Within r²SCAN, Y₃Rh₂Sb₃(11-3) surface [P2₁/m] is found to have an E_surf of 0.90 J/m^2.
PdZnP₂(010) surface [Pca2₁] was studied in r²SCAN, where its E_surf equals 0.74 J/m^2.
Ba₄Mn₂TaSbO₁₁F(101) surface [I4₁md] was studied in r²SCAN (remark: may be polar), where its E_surf equals 1.03 J/m^2.
ZrNb₃Fe₈(001) surface [P-4m2] was studied in r²SCAN, where its E_surf equals 2.60 J/m^2.